{"formula": "orthorhombic Ta3N5", "case": "Er_Ta, 4c site, 6-fold coordinated by nitrogen, average site–N distance 2.08 Å", "xc": "DD-RSH-CAM", "remark": "this charge state isn't settled", "nearest-neighbour Er–N distance, charge state -2 [Å]": 2.19, "distance of the Er atom from the lattice site, charge -2 [Å]": 0.01}